Crystal & Case & Theory & Remark & Shortest bond between an Al atom of the adsorbate and an Al atom of the surface [Å] & Shortest O–Al bond length between adsorbate and surface [Å] & Shortest C–Al bond length between adsorbate and surface [Å] & Shortest Cl–Al bond length between adsorbate and surface [Å] & r_max(C–C), adsorbate-internal bonds [Å] & Largest Al-O bond length inside the adsorbate [Å] \\
\hline
Al(CH3COCHCOCH3)Cl₂ on the Al-terminated (100) facet of NiAl & acac: acetylacetonate & rev-vdW-DF2 & an adsorbate has partly split & 2.77 & 1.83 & 2.12 & 2.24 & 1.52 & 1.95 \\